Calculated properties

BaYAuSe3 (barium yttrium gold selenide) (P2_1/m, #11) was studied in r²SCAN+rVV10, where its formation energy per atom equals -1.74 eV atom⁻¹.
Within DFT-r2SCAN, Mn2SiC (P63/mmc) is found to have a formation energy per atom of -0.13 eV atom⁻¹.
Sr3Y2Si3 (strontium yttrium silicide) (P4/mbm, #127) was studied in DFT-r2SCAN, where its formation energy per atom equals -0.54 eV atom⁻¹.
Within DFT-r2SCAN, Ca2CuSe3 (Cmc21) is found to have a formation energy per atom of -1.59 eV atom⁻¹.
Pd3SnO5 (P1) was studied in r²SCAN+rVV10, where its formation energy per atom equals -0.76 eV atom⁻¹.
CaAgTe2 (C2) was studied in DFT-r2SCAN, where its formation energy per atom equals -0.97 eV atom⁻¹.
Mg3W7N12 (magnesium tungsten nitride) (P-31m, #162) was studied in DFT-PBEsol, where its formation energy per atom equals -0.85 eV atom⁻¹.
Within r²SCANh, MgAl2S4 (magnesium aluminum sulfide) (Pnma, #62) is found to have a formation energy per atom of -1.43 eV atom⁻¹.
Within DFT-r2SCAN, Ni2Au (P4/nmm) is found to have a formation energy per atom of 0.08 eV atom⁻¹.
La2PtO5 (lanthanum platinum oxide) (C2/m, #12) was studied in DFT-r2SCAN, where its formation energy per atom equals -2.60 eV atom⁻¹.
Sr4SnO5 (strontium tin oxide) (P4/nmm, #129) was studied in DFT-r2SCAN, where its formation energy per atom equals -2.63 eV atom⁻¹.
Within r²SCAN+rVV10, As5Ge2PtSc (P-1, #2) is found to have a formation energy per atom of -0.53 eV atom⁻¹.